DFT results

With transition-state theory on HSE06-D3(BJ)//r2SCAN+rVV10, we obtain for C6H6 adsorbed on SiOCH, modeled as methylated amorphous SiO2 with 2.8 Si-CH3 and 1.4 OH per nm² (1.45 nm² surface unit cell, gas-phase pressure of 10 Pa) (remark: not checked against measurements; one patch of a glass that a learned potential made; the slab may have a lower form) a log10(equilibrium coverage) of the molecularly adsorbed species at 250 °C, as a fraction of sites and with reactions neglected of -5.0.